Computed values

Q: What does HSE give for the As(N)–Nᵢ complex in hexagonal GaN (remark: As_N–N_i(-1) is lower with its parts further apart)?
A: The transition level above valence band (0/-1) is 2.77 eV and the transition level below conduction band (0/-1) is 0.43 eV.

Task: estimate the r2SCAN+rVV10 result for a chemically disordered alloy of Ge₀.₉₃₃Hg₀.₀₆₇Te in R3m, rhombohedral.
Answer: mean nearest neighbour distances (Ge–Te) 3.02 Å and mean nearest neighbour distances (Hg–Te) 3.10 Å

Q: What does r2SCAN+U give for the (11-20) facet of Ni₂Sr₃O₆ in R-3c, rhombohedral (2 Sr termination above 2 O, from the bulk band edges)?
A: The electron affinity is 1.66 eV.

Q: What does r²SCAN give for the (110) surface of HfV2Ga4 in I4/mmm (ending in Ga over 2 V)?
A: The work function is 4.89 eV.